Formula & Case & Method & Remark & Result \\
\hline
amorphous phase of In-Ga-Zn-O with 5:1:6 cation stoichiometry & In atom (bonded to 6 O at 2.09 to 2.52 Å), defect-free, quenched sample 6 & r²SCAN & such values missed their lab check, which had only other elements; a learned potential made the glass & ¹¹⁵In quadrupole coupling C_Q (eQV_zz/h) 241 MHz; EFG asymmetry parameter η 0.67 \\
amorphous phase of In-Ga-Zn-O with 3:1:1 cation stoichiometry & In atom (bonded to 5 O at 2.02 to 2.24 Å), defect-free, quenched sample 7 & r²SCAN & such values missed their lab check, which had only other elements; a learned potential made the glass & ¹¹⁵In quadrupole coupling C_Q (eQV_zz/h) -344 MHz; EFG asymmetry parameter η 0.21 \\
amorphous In-Ga-Zn oxide (In:Ga:Zn = 2:3:1) & In atom (bonded to 6 O; 3.77 Å from the defect) at an O vacancy (charge 0; the missing O was bonded to 2 In, 1 Ga and 1 Zn; nearest metals Zn at 1.4 Å, In at 1.8 Å, In at 2.3 Å, Ga at 2.7 Å and Ga at 3.8 Å) & HSE06 on r2SCAN geometries & such values missed their lab check, which had only other elements; a learned potential made the glass & ¹¹⁵In quadrupole coupling C_Q (eQV_zz/h) 175 MHz \\
amorphous-phase In$_2$O$_3$ & In atom (bonded to 5 O; 3.90 Å from the defect) at interstitial H (charge +1; as a hydroxyl; nearest metals In at 2.4 Å, In at 2.4 Å, In at 2.5 Å, In at 2.7 Å and In at 3.5 Å) & HSE06 on r2SCAN geometries & such values missed their lab check, which had only other elements; a learned potential made the glass; the structure isn't a minimum in HSE06 & ¹¹⁵In quadrupole coupling C_Q (eQV_zz/h) 203 MHz \\
non-crystalline In-Ga oxide of metal composition In:Ga = 2:1 & In atom (bonded to 5 O; 3.95 Å from the defect) at an O vacancy holding one H (charge -1; as H on metal; the missing O was bonded to 2 In and 2 Ga; nearest metals In at 1.6 Å, In at 2.0 Å, Ga at 2.2 Å, Ga at 3.0 Å and Ga at 3.3 Å) & HSE06 on r2SCAN geometries & such values missed their lab check, which had only other elements; a learned potential made the glass; it may ionize in a larger cell; metals trap two of the electrons, and in HSE06 such forms are almost never as stable as charge +1; includes a lasting rearrangement of the glass & ¹¹⁵In quadrupole coupling C_Q (eQV_zz/h) -423 MHz \\
non-crystalline In-Zn oxide of metal composition In:Zn = 2:1 & In atom (bonded to 6 O; 3.96 Å from the defect) at an O vacancy (charge +2; the missing O was bonded to 4 In; nearest metals In at 2.4 Å, In at 2.5 Å, In at 2.5 Å, In at 2.7 Å and Zn at 3.5 Å) & HSE06 on r2SCAN geometries & such values missed their lab check, which had only other elements; a learned potential made the glass & ¹¹⁵In quadrupole coupling C_Q (eQV_zz/h) 99 MHz \\
non-crystalline In-Ga oxide of metal composition In:Ga = 3:1 & In atom (bonded to 5 O; to 6 O without the defect; 3.85 Å from the defect) at an O vacancy (charge +2; the missing O was bonded to 3 In; nearest metals In at 2.2 Å, In at 2.3 Å, In at 2.4 Å, Ga at 3.6 Å and Ga at 3.8 Å) & LAK on r2SCAN geometries & such values missed their lab check, which had only other elements; a learned potential made the glass; includes a lasting rearrangement of the glass & ¹¹⁵In quadrupole coupling C_Q (eQV_zz/h) -369 MHz \\
non-crystalline In-Ga oxide of metal composition In:Ga = 1:2 & In atom (bonded to 5 O; 3.64 Å from the defect) at interstitial H (charge +1; as a hydroxyl; nearest metals Ga at 2.4 Å, Ga at 2.5 Å, In at 2.5 Å, Ga at 2.6 Å and In at 2.8 Å) & r²SCAN & such values missed their lab check, which had only other elements; a learned potential made the glass & ¹¹⁵In quadrupole coupling C_Q (eQV_zz/h) -98 MHz; EFG asymmetry parameter η 0.74 \\
non-crystalline In-Zn oxide of metal composition In:Zn = 1:1 & In atom (bonded to 6 O; 3.89 Å from the defect) at interstitial H (charge +1; as a hydroxyl; nearest metals Zn at 2.5 Å, Zn at 2.5 Å, Zn at 2.5 Å, In at 2.7 Å and In at 2.8 Å) & r²SCAN & such values missed their lab check, which had only other elements; a learned potential made the glass; includes a lasting rearrangement of the glass & ¹¹⁵In quadrupole coupling C_Q (eQV_zz/h) -80 MHz; EFG asymmetry parameter η 0.34 \\
non-crystalline In-Zn oxide of metal composition In:Zn = 5:1 & In atom (bonded to 6 O and 1 H; to 6 O without the defect; 2.06 Å from the defect) at an O vacancy holding one H (charge +1; as H on metal; the missing O was bonded to 3 In and 1 Zn; nearest metals In at 1.8 Å, In at 2.0 Å, Zn at 2.2 Å, In at 2.4 Å and In at 3.4 Å) & r²SCAN & such values missed their lab check, which had only other elements; a learned potential made the glass; includes a lasting rearrangement of the glass; the sign means little, as η is near 1 & ¹¹⁵In quadrupole coupling C_Q (eQV_zz/h) -225 MHz; EFG asymmetry parameter η 0.96 \\
amorphous phase of In-Ga-Zn-O with 4:1:1 cation stoichiometry & In atom (bonded to 6 O; 3.66 Å from the defect) at an O vacancy holding one H (charge -1; as H on metal; the missing O was bonded to 4 In; nearest metals In at 1.6 Å, In at 2.0 Å, In at 2.3 Å, In at 2.7 Å and In at 3.8 Å) & HSE06 on r2SCAN geometries & such values missed their lab check, which had only other elements; a learned potential made the glass; it may ionize in a larger cell; metals trap two of the electrons, and in HSE06 such forms are almost never as stable as charge +1 & ¹¹⁵In quadrupole coupling C_Q (eQV_zz/h) 155 MHz \\
non-crystalline In-Zn oxide of metal composition In:Zn = 1:2 & In atom (bonded to 5 O; to 6 O without the defect; 2.37 Å from the defect) at an O vacancy holding one H (charge +1; as H on metal; the missing O was bonded to 1 In and 3 Zn; nearest metals Zn at 1.9 Å, Zn at 1.9 Å, In at 2.4 Å, Zn at 2.8 Å and In at 3.0 Å) & HSE06 on r2SCAN geometries & such values missed their lab check, which had only other elements; a learned potential made the glass; includes a lasting rearrangement of the glass & ¹¹⁵In quadrupole coupling C_Q (eQV_zz/h) 147 MHz \\
amorphous phase of In-Ga-Zn-O with 1:4:1 cation stoichiometry & In atom (neighbours O at 2.03, 2.15, 2.16, 2.18, 2.32 and 2.34 Å; nearest metal Ga at 2.97 Å; 2.87 Å from the defect) at interstitial H (charge +1; as a hydroxyl; nearest metals Ga at 2.2 Å, Zn at 2.4 Å, Ga at 2.7 Å, In at 2.8 Å and In at 2.9 Å) & LAK on r2SCAN geometries & such values missed their lab check, which had only other elements; a learned potential made the glass & ¹¹⁵In quadrupole coupling C_Q (eQV_zz/h) -223 MHz; EFG asymmetry parameter η 0.29 \\
amorphous In-Ga-Zn oxide (In:Ga:Zn = 3:2:1) & In atom (with a share of the trapped electrons; neighbours O at 2.14, 2.17, 2.21 and 2.37 Å; nearest metal Ga at 2.63 Å; 2.1 Å from the defect) at an O vacancy holding one H (charge -1; as H on metal; the missing O was bonded to 2 In, 1 Ga and 1 Zn; nearest metals Ga at 1.6 Å, In at 2.1 Å, In at 2.2 Å, Zn at 2.9 Å and Zn at 3.0 Å) & HSE06 on r2SCAN geometries & such values missed their lab check, which had only other elements; a learned potential made the glass; it may ionize in a larger cell; metals trap two of the electrons, and in HSE06 such forms are almost never as stable as charge +1 & ¹¹⁵In quadrupole coupling C_Q (eQV_zz/h) -323 MHz; EFG asymmetry parameter η 0.42 \\
amorphous In-Ga-Zn oxide (In:Ga:Zn = 2:1:2) & In atom (bonded to 5 O; 2.78 Å from the defect) at an O vacancy holding one H (charge +1; as H on metal; the missing O was bonded to 1 In and 3 Zn; nearest metals Zn at 1.9 Å, Zn at 2.3 Å, Zn at 2.5 Å, In at 2.8 Å and Zn at 3.8 Å) & HSE06 on r2SCAN geometries & such values missed their lab check, which had only other elements; a learned potential made the glass; the sign means little, as η is near 1 & ¹¹⁵In quadrupole coupling C_Q (eQV_zz/h) 349 MHz \\
non-crystalline In-Ga oxide of metal composition In:Ga = 1:1 & In atom (bonded to 6 O; to 5 O without the defect; 2.64 Å from the defect) at interstitial H (charge -1; as a hydroxyl; nearest metals Ga at 2.6 Å, In at 2.6 Å, In at 2.6 Å, Ga at 3.1 Å and In at 3.2 Å) & HSE06 on r2SCAN geometries & such values missed their lab check, which had only other elements; a learned potential made the glass; it may ionize in a larger cell; metals trap two of the electrons, and in HSE06 such forms are almost never as stable as charge +1; includes a lasting rearrangement of the glass & ¹¹⁵In quadrupole coupling C_Q (eQV_zz/h) 124 MHz \\
amorphous In-Ga-Zn oxide (In:Ga:Zn = 1:3:2) & In atom (bonded to 5 O at 2.05 to 2.24 Å), defect-free, quenched sample 8 & HSE06 on r2SCAN geometries & such values missed their lab check, which had only other elements; a learned potential made the glass; the sign means little, as η is near 1 & ¹¹⁵In quadrupole coupling C_Q (eQV_zz/h) 241 MHz \\
amorphous-phase InGaZnO$_4$ & In atom (bonded to 5 O; 3.20 Å from the defect) at an O vacancy holding one H (charge -1; as H on metal; the missing O was bonded to 3 In; nearest metals In at 1.7 Å, In at 1.8 Å, In at 2.2 Å, Zn at 3.1 Å and In at 3.2 Å) & HSE06 on r2SCAN geometries & such values missed their lab check, which had only other elements; a learned potential made the glass; it may ionize in a larger cell; metals trap two of the electrons, and in HSE06 such forms are almost never as stable as charge +1; the sign means little, as η is near 1 & ¹¹⁵In quadrupole coupling C_Q (eQV_zz/h) -210 MHz \\
amorphous phase of In-Ga-Zn-O with 1:1:2 cation stoichiometry & In atom (bonded to 4 O at 2.02 to 2.14 Å), defect-free, quenched sample 7 & r²SCAN & such values missed their lab check, which had only other elements; a learned potential made the glass & ¹¹⁵In quadrupole coupling C_Q (eQV_zz/h) 224 MHz; EFG asymmetry parameter η 0.84 \\
non-crystalline In-Ga oxide of metal composition In:Ga = 1:5 & In atom (bonded to 5 O at 2.06 to 2.41 Å), defect-free, quenched sample 4 & r²SCAN & such values missed their lab check, which had only other elements; a learned potential made the glass & ¹¹⁵In quadrupole coupling C_Q (eQV_zz/h) 137 MHz; EFG asymmetry parameter η 0.71 \\
amorphous phase of In-Ga-Zn-O with 3:1:2 cation stoichiometry & In atom (bonded to 6 O; 3.92 Å from the defect) at an O vacancy holding one H (charge +1; as H on metal; the missing O was bonded to 1 In and 2 Zn; nearest metals Zn at 1.9 Å, Zn at 2.0 Å, In at 2.1 Å, In at 3.3 Å and Ga at 3.4 Å) & r²SCAN & such values missed their lab check, which had only other elements; a learned potential made the glass & ¹¹⁵In quadrupole coupling C_Q (eQV_zz/h) 282 MHz; EFG asymmetry parameter η 0.56 \\
amorphous phase of In-Ga-Zn-O with 1:1:4 cation stoichiometry & In atom (bonded to 4 O; 3.53 Å from the defect) at an O vacancy holding one H (charge +1; as H on metal; the missing O was bonded to 1 In, 1 Ga and 2 Zn; nearest metals Ga at 1.8 Å, Zn at 2.0 Å, In at 2.5 Å, Zn at 2.6 Å and Ga at 3.2 Å) & r²SCAN & such values missed their lab check, which had only other elements; a learned potential made the glass; the sign means little, as η is near 1 & ¹¹⁵In quadrupole coupling C_Q (eQV_zz/h) -193 MHz; EFG asymmetry parameter η 0.90 \\
amorphous phase of In-Ga-Zn-O with 5:1:3 cation stoichiometry & In atom (bonded to 5 O; 2.70 Å from the defect) at an O vacancy holding two H (charge +2; as one H on metal and a hydroxyl; the missing O was bonded to 2 In and 2 Zn; nearest metals In at 1.9 Å, Zn at 2.1 Å, Zn at 2.2 Å, In at 2.6 Å and Zn at 3.7 Å) & r²SCAN & such values missed their lab check, which had only other elements; a learned potential made the glass & ¹¹⁵In quadrupole coupling C_Q (eQV_zz/h) 254 MHz; EFG asymmetry parameter η 0.73 \\
amorphous phase of In-Ga-Zn-O with 10:1:1 cation stoichiometry & In atom (bonded to 6 O; 3.91 Å from the defect) at interstitial H (charge +1; as a hydroxyl; nearest metals Zn at 2.5 Å, In at 2.7 Å, In at 2.8 Å, In at 2.8 Å and In at 3.4 Å) & r²SCAN & such values missed their lab check, which had only other elements; a learned potential made the glass & ¹¹⁵In quadrupole coupling C_Q (eQV_zz/h) -170 MHz; EFG asymmetry parameter η 0.21 \\
amorphous phase of In-Ga-Zn-O with 1:2:1 cation stoichiometry & In atom (neighbours O at 2.06, 2.09, 2.20 and 2.28 Å; H at 1.78 Å; nearest metal Ga at 3.04 Å; 1.78 Å from the defect) at an O vacancy with one H 3.9 Å away (charge -1; as H on metal; the missing O was bonded to 1 In and 2 Ga; the metals nearest to the vacant site are In at 1.4 Å, Ga at 1.7 Å, Zn at 2.2 Å, Ga at 2.8 Å and Zn at 3.6 Å) & HSE06 on r2SCAN geometries & such values missed their lab check, which had only other elements; a learned potential made the glass; metals trap two of the electrons, and in HSE06 such forms are almost never as stable as charge +1 & ¹¹⁵In quadrupole coupling C_Q (eQV_zz/h) -355 MHz; EFG asymmetry parameter η 0.87 \\
amorphous phase of In-Ga-Zn-O with 4:2:3 cation stoichiometry & In atom (bonded to 5 O; 3.78 Å from the defect) at an O vacancy with one H 3.4 Å away (charge -1; as H on metal; the missing O was bonded to 1 In, 1 Ga and 2 Zn; the metals nearest to the vacant site are In at 1.4 Å, In at 2.1 Å, In at 2.1 Å, Zn at 3.0 Å and Ga at 3.4 Å) & LAK on r2SCAN geometries & such values missed their lab check, which had only other elements; a learned potential made the glass; metals trap two of the electrons, and in HSE06 such forms are almost never as stable as charge +1 & ¹¹⁵In quadrupole coupling C_Q (eQV_zz/h) -182 MHz \\